crystal	system	method	remark	BE(Hf 4f7/2) relative to E$_{vac}$ of the surface prior to adsorption (single-line experimental calibration) [eV]
bare monoclinic HfO2(001)	surface Hf atom (bonded to 6 O and H; 1.0 Å below the adsorbate-free surface's top heavy atom) beside reacted SiH4 (split into SiH3 (on Hf and O) and H (on Hf)), coverage 0.95 per nm²	r²SCAN ΔSCF on r²SCAN+rVV10 geometries	its lab check passed, but had no case like this; the surface is metastable, as it has a lower form; its calibration, in a metal, may not carry over; other products may be lower; less sure for a transition metal in a compound	21.90